First-principles data

At the r2SCAN+U level, strontium chromite [P21/m] shows a B/G of 3.16, a longitudinal acoustic velocity of 6.48 km/s, a transverse sound velocity of 3.06 km/s, an average sound velocity of 3.44 km/s, a Debye temperature θ_D of 454 K and a minimum phonon thermal conductivity of 1.4 W/mK.
According to r²SCAN, β-iron monoboride (remark: metallic, and in good metals electrons carry most of the heat) has a B/G of 1.44, a longitudinal acoustic velocity of 8.19 km/s, a transverse sound velocity of 4.92 km/s, an average sound velocity of 5.44 km/s, a Debye temperature θ_D of 805 K and a minimum phonon thermal conductivity of 2.5 W/mK.
At the r²SCAN level, Y3Tl5 [Cmcm] (remark: metallic, and in good metals electrons carry most of the heat) shows a B/G of 2.53, a longitudinal acoustic velocity of 3.04 km/s, a transverse sound velocity of 1.55 km/s, an average sound velocity of 1.73 km/s, a Debye temperature θ_D of 173 K and a minimum phonon thermal conductivity of 0.38 W/mK.
At the r²SCAN level, Sr2Pd3Au [R-3m] (remark: metallic, and in good metals electrons carry most of the heat) shows a B/G of 2.54, a longitudinal acoustic velocity of 3.85 km/s, a transverse sound velocity of 1.96 km/s, an average sound velocity of 2.20 km/s, a Debye temperature θ_D of 238 K and a minimum phonon thermal conductivity of 0.57 W/mK.